Computed values

PBE run on Si4SSe7 (C2, no. 5) finished: mean atomic volume = 27.0 Å^3/atom
PBEsol run on GeSi5 (P2/m, no. 10), Al substituting for Ge (Al(Ge)), 1 out of 4 (remark: doubtful) finished: lattice parameter c = 9.518 Å
r2SCAN+rVV10 run on Sn6Ge3Si5 (P1, no. 1), Mg substituting for Sn (Mg(Sn)) (site 5 of 6), 1 out of 12 finished: D(E) averaged from about 0.4 eV below to about 0.4 eV above E_F = 0.137 states/eV per atom
LDA run on Pb3S2Se (P-3m1), (11-20) surface, 8.4 Å film finished: nearest-neighbor distance averaged over all atoms = 2.720 Å, slab thickness d between the centres of the outermost atoms = 6.294 Å, minimum distance between any two atoms = 2.694 Å